PBEsol predicts that an In-on-Fe substitution (6-fold site) in Fe3O4 [I41/amd] (1 of 12 replaced) (remark: doubtful: the cells may be in different spin or electronic states, so their differences needn't come from the stated change) has a DOS within ~0.4 eV of EF of 0.782 states/eV per atom, a near-EF spin polarization of -48.58 %, a total spin magnetic moment of the cell of 42.61 Bohr magnetons and a highest spin moment of any atom of 3.721 Bohr magnetons. HSE12s predicts that a neutral Te-on-Se antisite in a sheet of In2TeSe (36-atom cell) has a computed widest DOS gap near the Fermi level EF of 2.006 eV and a computed occupied-unoccupied gap of 2.006 eV. PET-MAD-S 1.6 (machine-learned potential) predicts that CdPbP2 [I-42d] has a ΔHf of 0.01 eV/atom. PBEsol gives a neutral missing Bi atom in Zr6TiBi2 [P31m] (cell size N_atoms = 27) a DOS within ~0.4 eV of EF of 0.946 states/eV per atom. r2SCAN gives a (110) slab of Hf5MoRu4 [P4/mmm] (9.1 Å thick film) a γ_surf of 2.54 J m⁻². HSE06 predicts that a (100) slab of CaAl2Te4 [I422] (4.0 Å thick film) has a γ_surf of 0.15 J m⁻². r2SCAN predicts that a Ca-on-Ti substitution (6-fold site) in epsilon-TiO (1 of 18 replaced) has an a of 5.019 Å, a c lattice constant of 2.883 Å, an average distance from the dopant site to its 6 nearest neighbors of 2.219 Å and an atomic volume change ΔΩ/Ω0 of 2.182 %. r2SCAN predicts that a (100) slab of Rh5Pt2 [I4/mmm] (5.4 Å thick film) (remark: doubtful: the cells may differ in a second way, such as a distortion that only some of them made, so their differences needn't come from the stated change) has an average nearest-neighbor distance of 2.596 Å, a slab thickness between the outermost nuclei of 4.646 Å and a closest atom–atom distance of 2.488 Å. r2SCAN predicts that a (11-20) slab of Mg2RhSi [P63/mmc] (10.4 Å thick film) has an average nearest-neighbor distance of 2.555 Å, a slab thickness between the outermost nuclei of 8.625 Å and a closest atom–atom distance of 2.254 Å. HSE06 predicts that an In-on-Zn substitution in Mg2ZnS3 [Cc] (1 of 6 replaced) has an a of 6.843 Å, a b lattice parameter of 11.95 Å, a c lattice constant of 6.934 Å, an average distance from the dopant site to its 4 nearest neighbors of 2.644 Å and an atomic volume change ΔΩ/Ω0 of 2.186 %. N12 gives a 2D slab of W2SeTe3 (remark: doubtful) a work function Φ of 4.01 eV. r2SCAN gives a Ge-on-Al substitution in NbCo3Ni3Al [Amm2] (1 of 4 replaced) an a of 4.148 Å, a b lattice parameter of 4.991 Å, a c lattice constant of 8.999 Å, an average distance from the dopant site to its 12 nearest neighbors of 2.547 Å and an atomic volume change ΔΩ/Ω0 of 0.085 %. r²SCAN+SOC predicts that Ca3Ga4Al2 [C2/m] has a DOS within ~0.4 eV of EF of 0.358 states/eV per atom. PBEsol predicts that AlInB4SbAs5 [Cm] has a ΔHf of 0.18 eV/atom. HSE06 predicts that Pb substituting for Sn in fluorite-type PtSn2 [Fm-3m] (1 in 16) has a substitutional energy of 0.41 eV. r2SCAN gives Sc2Zr3Zn2 [R3m] a ΔHf of -0.19 eV/atom. HISS predicts that a (100) slab of Au3Ag8 [C2/m] (4.4 Å thick film) (remark: doubtful) has a DOS within ~0.2 eV of EF of 0.273 states/eV per atom. r2SCAN gives Al3In5O12 [Imm2] a conduction-band effective mass of 0.25 m0. r2SCAN predicts that Sn substituting for Bi (site 1 of 2) in LiIrBi2O6 [R3] (1 in 8) has an a of 5.553 Å, a c lattice constant of 14.20 Å, an average distance from the dopant site to its 6 nearest neighbors of 2.122 Å and an atomic volume change ΔΩ/Ω0 of 0.156 %. PBEsol predicts that the (110) surface of ScCoPtGa [F-43m] (8.7 Å film) has a γ_surf of 1.53 J m⁻². BEEF-vdW gives a (100) slab of RbCuCl3 [I4/mcm] (7.0 Å thick film) a work function Φ of 6.68 eV. r2SCAN predicts that a neutral La vacancy in LaRhGa [P4/nmm] (24-atom cell) has an average outward breathing displacement of the defect's nearest neighbours of -0.027 Å and a maximum host-atom displacement of 0.071 Å. r2SCAN gives a (110) slab of Mg4La2AuAg [Amm2] (9.9 Å thick film) a DOS within ~0.2 eV of EF of 0.704 states/eV per atom. r2SCAN predicts that a (110) slab of Sc2RuZn2 [I4/mmm] (6.8 Å thick film) has a γ_surf of 1.46 J m⁻².